Compound, System, Functional, Remark, "Single-hop diffusion barrier, easiest hop [eV]", Solution energy at the easiest hop's saddle against bulk P [eV]
P atom inserted into amorphous Ta4N, "relaxed from the largest voids, mean over sites", PBEsol on r2SCAN geometries, the same calculation in r2SCAN missed its lab check; a learned potential made the glass; single hops understate the barrier to diffusion, 2.23, -0.35
P atom inserted into amorphous Ta50C25N25, "relaxed from the largest voids, mean over sites", PBEsol on r2SCAN geometries, the same calculation in r2SCAN missed its lab check; a learned potential made the glass; other atoms move most in some hops; some hops don't start from their lowest state; the glass settled further at some sites; single hops understate the barrier to diffusion, 1.72, 1.81